Computed values

| Compound | Symmetry | Method | Crystal density [g/cm³] | Cohesive energy E<sub>c</sub> [eV per atom] | D(E<sub>F</sub>) [per eV per atom] |
|---|---|---|---|---|---|
| RbFe2N2 | I4/mmm | r²SCAN | 5.17 | 4.07 | 0.547 |